Computed values

We ran r²SCAN+rVV10 on boron incorporated on the sulfur sublattice (BS) in triclinic ordered GeSe0.25S0.75 (space group P-1) (atomically ordered alloy, substitution at the 2i Wyckoff site, 3 neighbouring Ge atoms, average site–Ge distance 2.43 Å) (remark: this charge state isn't settled) and found that its nearest-neighbour B–S distance, charge state +3 is 1.79 angstrom, its off-center displacement of B (charge state +3) is 2.53 angstrom, its nearest-neighbour B–S distance, charge state +1 is 1.93 angstrom, its off-center displacement of B (charge state +1) is 1.15 angstrom, its nearest-neighbour B–Ge distance, charge state -1 is 2.09 angstrom and its off-center displacement of B (charge state -1) is 0.24 angstrom.